r2SCAN meta-GGA gives LaCo2Ru (space group R3m, No. 160) a La 5d orbital occupancy per atom of 2.1, an E_F-referenced center of mass of the occupied La 5d partial DOS of -2.36 eV, a La 4f orbital occupancy per atom of 0.2, an E_F-referenced center of mass of the occupied La 4f partial DOS of -1.73 eV, a Co 3d orbital occupancy per atom of 7.7 and an E_F-referenced center of mass of the occupied Co 3d partial DOS of -2.58 eV.